compound	space group	system	theory	remark	result
gas-phase dissociative electron attachment e⁻ + SiMe3(NC4H8) → SiMe3⁻ + NC4H8	-	ligand: pyrrolidino	r2SCAN-D4//ωB97X-D3(BJ)	not checked against measurements	thermochemical threshold at 0 K 2.98 eV
dangling bond of C3≡Si• type near the Al₂O₃/4H-SiC(0001) interface	-	0.9 Å from the Al₂O₃/4H-SiC(0001) Si-face interface (interface 1), on the 4H-SiC side	r2SCAN meta-GGA	one site in one model; shallow levels aren't counted	favored charge state with the Fermi energy at the 4H-SiC VBM 1 e; equilibrium defect charge with EF aligned to the bottom of the conduction band of 4H-SiC -1 e
P21/m AuAl(010) roughened by 0.5 monolayer of its own atoms on random lattice sites	-	mean of 2 samples, 160 Å² surface cell, cell with β = 92°	LAK + Boltzmann transport	the same calculation in r2SCAN missed its lab check on pure metals; a wider cell would probably scatter more	fraction of drift momentum lost in surface scattering, 1 - p (0 if specular) 0.728; thickness-normalized surface resistivity contribution, Δρ·t per surface, thick film, current-direction average 14.85 μΩ cm nm; (ρ_film − ρ0)·t/2 for a thick film with two identical surfaces, j ∥ [100] 19.22 μΩ cm nm; added resistivity times thickness per surface of a thick film (current perpendicular to [100]) 10.46 μΩ cm nm
gaseous N2F4	-	name: tetrafluorohydrazine	PBE0-D3(BJ)//ωB97X-D3(BJ)	-	VIE 12.50 eV; adiabatic IP 11.12 eV
Nb3 S6 Sn1	P6₃22	geometry optimized at the r²SCAN level	r2SCAN + spin-orbit coupling + Boltzmann transport with a constant mean free path	the same calculation in r2SCAN missed its lab check; so anisotropic that a polycrystal's value can lie far from the mean	ordinary Hall effect (OHE) coefficient in a weak a-axis magnetic field at 295 K (negative for electrons) 8.06 ×10⁻¹⁰ m³/C; weak-field ordinary Hall constant at 295 K for a c-axis field (positive if hole-like) 15.7 ×10⁻¹⁰ m³/C; ordinary Hall coefficient R0 in the weak-field limit at 295 K, averaged over directions (negative for electron-like carriers) 10.6 ×10⁻¹⁰ m³/C
a-Al₂O₃/a-InGa₃Zn₂O₈ stack	-	In atom (bonded to 6 O at 2.13 to 2.30 Å; 1.2 Å into the amorphous InGa3Zn2O8 from the interface) in a stack	HSE06 ΔSCF	atoms' shifts narrowly missed their lab check; one small model of the interface	indium 3d binding energy minus its average over the interior of the amorphous InGa₃Zn₂O₈ layer -0.17 eV
amorphous InGaZnO4	-	Zn atom (bonded to 4 O and 1 H; to 4 O without the defect; 1.77 Å from the defect) at interstitial H (charge -1; as H on metal; nearest metals Zn at 1.6 Å, Zn at 1.8 Å, In at 2.7 Å, In at 2.7 Å and Zn at 3.2 Å)	HSE06 on r2SCAN geometries	such values missed their lab check; a learned potential made the glass; usually not the lowest form at this charge; includes a lasting rearrangement of the glass	⁶⁷Zn quadrupole coupling C_Q (eQV_zz/h) -13.5 MHz
bare Mo(110)	-	reaction [C4H9O3P]H* + Hf(NMe2)4 → [C4H9O3P]Hf(NMe2)3* + HNMe2 (Hf(NMe2)4 = tetrakis(dimethylamido)hafnium) at a full inhibitor layer of butylphosphonic acid (bound by BuPO3H2 → PC4H10O3* + ½ H2; 5.9 per nm²), 1.54 nm² cell, gas at 10 Pa	transition-state theory on optB88-vdW//r2SCAN+rVV10	not checked against measurements; from a constrained structure, not a true saddle; with estimated vibrations	activation energy for reaction out of the adsorbed state from the Arrhenius equation at 250 °C 5.38 eV; log10 of the surface reaction rate constant relative to the adsorbed state, k in s⁻¹, T = 250 °C -42.7; log10 of the reaction probability at 250 °C -55.8
intermediate of the gas-phase ligand exchange Rh(CH2CHCHCH2)Cp + AlH3 → RhH(CH2CHCHCH2) + AlH2Cp	-	singlet, both breaking and forming bonds present	ωB97M-V//ωB97X-D3(BJ)	not checked against measurements	ΔH(298 K) relative to separated reactants -77.6 kJ mol⁻¹
gaseous GaMe(hfac)	-	name: (hexafluoroacetylacetonato)(methyl)gallium	binary-encounter-Bethe (BEB) theory on Hartree-Fock orbitals with an ωB97M-V threshold	not checked against measurements	Maxwellian electron-impact ionization rate coefficient at Te = 2 eV 3.7e-16 m³/s; Maxwellian electron-impact ionization rate coefficient at Te = 3 eV 2.3e-15 m³/s; Maxwellian electron-impact ionization rate coefficient at Te = 5 eV 1.5e-14 m³/s; Maxwellian electron-impact ionization rate coefficient at Te = 10 eV 9.5e-14 m³/s
Co1 Si2	-	A step (close-packed, with a square microfacet) on the (111) surface, CaF2 structure, single-trilayer step on unreconstructed (335) vicinal, complete Si/Co/Si terraces of width 11.9 Å, next-to-lowest-energy PBEsol edge termination at the center of the chemical potential window, 5-coordinate Si as its least coordinated site, stoichiometry preserved	RPBE on rescaled PBEsol geometries	such dipoles came out smaller than the few measured ones	step dipole per period along the edge (positive values lower the work function) 0.290 D
the reaction SiH2I2* → SiHI2* + H* on Ni-terminated δ-Ni2Si(100) (axes b < a < c)	-	-	RPBE//rev-vdW-DF2	an adsorbate has partly split; it probably has a faster way to split; the top lies below the separated reactants or products	activation energy (Ea) relative to the adsorbed reactant state -0.07 eV
TiO₂ (anatase)	-	sp. gr. I41/amd, zero applied stress	r2SCAN+rVV10	not checked against measurements	O character of the VBM 0.97; relative contribution of Ti orbitals to the CB edge 0.98
interstitial H at the coincidence interface of NiAl(110) with two sheets of graphene	-	solute density one per 1.04 nm², 9:20 coincidence cell, 30° rotation, graphene strained by 0.8% and -1.2%	rev-vdW-DF2	the same calculation in r2SCAN missed its lab check; an idealized interface, with no sites tried inside the graphene	change in Griffith work of interfacial separation per solute atom (Rice-Wang, negative if embrittling), solute on the NiAl fracture surface 0.01 eV
a-SiO₂ with a surface OH coverage of 4.1 per nm²	-	reaction OH* + imidazole → N2C3H3* + H2O, 10 Pa gas pressure, 1.45 nm² cell	transition-state theory on HSE06-D3(BJ)//r2SCAN+rVV10	r2SCAN+rVV10 missed its lab check on sticking probabilities; one patch of a glass that a learned potential made; the adsorbed and transition states count from slightly different forms of the surface; the reference surface relaxed to a lower form; the slab has a lower form	base-10 logarithm of the per-site net rate in s⁻¹ at 150 °C, assuming no competing reactions -13.7; base-10 logarithm of the per-site net rate in s⁻¹ at 250 °C, assuming no competing reactions -9.3; base-10 logarithm of the per-site net rate in s⁻¹ at 350 °C, assuming no competing reactions -7.9; base-10 logarithm of the per-site net rate in s⁻¹ at 450 °C, assuming no competing reactions -6.9
CH₃CH₂CH₂(ads) → CH₃CHCH₂(ads) + H(ads) on the Cu(111) surface	-	-	RPBE//rev-vdW-DF2	not checked against measurements	reaction energy at infinite separation of the adsorbed species 0.19 eV